Calculated properties

HSE06 hybrid DFT run on trigonal Sc2S (space group P-3m1) finished: lowest q = 0 optical phonon frequency ν_opt (minus sign if imaginary) = 179.7 cm⁻¹
vdW-DF-cx run on tetragonal LaFeGa5 (space group P4/mmm) (remark: not the ground state; doubtful) finished: formation energy = -0.4 eV/atom